SiO2 (amorphous, dried, strained and exposed Si, free OH: 1.4/nm²), C atom (bonded to 3 H and Hf) of intact adsorbed HfCp2Me2, 0.69 nm⁻² coverage; PBEsol ΔSCF on r²SCAN+rVV10 geometries (remark: not checked against measurements; one small patch, and a learned potential made the glass; the surface is metastable, as it has a lower form; partly dissociated, with a bond stretched by over 18%; at best metastable, as a reacted form is lower); core-level C 1s binding-energy shift (relative to C bonded to 3 H and Hf in gaseous HfCp2Me2): 1.50 eV
Si vacancy with added H near the interface of HfO2/SiO2 on Si0.75Ge0.25(001) strained to Si, 3.1 Å into the Si0.75Ge0.25 from interface 1, its upper (001) face against SiO2; HSE06 (remark: one site in one model; shallow levels aren't counted); equilibrium charge state with E_F = E_VBM of Si0.75Ge0.25: 0.00 e; stable charge state at the CBM of Si0.75Ge0.25: -1 e
β-gallium oxide (space group C2/m), V(Ga)–Mg(Ga) pair, on Ga bonded to 4 O at 1.84 Å on average and Ga bonded to 4 O at 1.84 Å on average, magnetization 1 μB per cell at charge +1 and 2 μB per cell at charge 0, not the lowest-energy form at charge 0; HISS (remark: the same atoms are lower as another defect; one charge is never the lowest (negative U); the pair isn't bound at some charges; one vibration describes it poorly; from an extrapolated curve; such values missed their lab check); S (q = 0, from the q = +1 geometry): 150
Ge_3≡Ge• with added OH near the interface of HfO2 on Ge(001), interface 1 (HfO2 on the upper Ge(001) face), 0.4 Å into the Ge; r²SCAN (remark: one site in one model; shallow levels aren't counted; a lower structure may be missing; the passivant also bonds to other atoms; includes a wider rearrangement of the stack); stable charge q for E_V ≤ E_F ≤ E_C of Ge: 0.00 e
the reaction CH2C(OH)CHCO* → CH2C(O)CHCO* + H* on Rh(100); harmonic transition-state theory on rev-vdW-DF2 (remark: this method missed its lab check on barriers); log10 of the rate constant of the forward reaction in s⁻¹ at 200 °C: 9.6; log10 of the rate constant of the forward reaction in s⁻¹ at 300 °C: 10.2; log10 of the rate constant of the forward reaction in s⁻¹ at 400 °C: 10.6; log10 k_b (s⁻¹ per site, unit coverages) at 300 °C: 4.4; log10 of the probability of reaction per surface impingement from the gas at 300 °C: 0.0
amorphous In-Zn oxide (In:Zn = 2:1), O atom (bonded to 3 In and 1 Zn; 3.60 Å from the defect) at interstitial H (charge -1; as a hydroxyl; nearest metals Zn at 2.5 Å, Zn at 2.6 Å, In at 2.7 Å, In at 2.8 Å and In at 2.9 Å); LAK on r²SCAN geometries (remark: such values missed their lab check; a learned potential made the glass; metals trap two of the electrons, and in HSE06 such forms are almost never as stable as charge +1; includes a lasting rearrangement of the glass); ¹⁷O C_Q: 2.24 MHz
polar orthorhombic (Pca21) ZrO2 with Er on 6.25% of the cation sites and compensating vacancies on 1.56% of the O sites, epitaxially strained to the (111) plane of the polar phase at +2% biaxial strain, in its own lowest-energy orientation, single Zr30Er2O63 SQS; r²SCAN+rVV10 (remark: not checked against measurements); shortest pseudocubic lattice parameter: 5.117 angstrom; pseudocubic lattice parameter b_pc, with a_pc ≤ b_pc ≤ c_pc: 5.142 angstrom; pseudocubic long-axis length: 5.319 angstrom
ligand-exchange pathway from MoOF4 + SiH2I2 to MoOF3I + SiH2FI in the gas phase; PBE0-D3(BJ)//ωB97X-D3(BJ) (remark: not checked against measurements); Δ_rH(298 K): -27.1 kJ/mol